DFT results

rVV10 gives C14H12N2O4 (P-1, No. 2) (remark: doubtful) a mean electron mass of 3.40 electron masses.
HSE06+BSE predicts that montroydite (HgO) has a binding energy of the lowest direct exciton of 0.566 eV.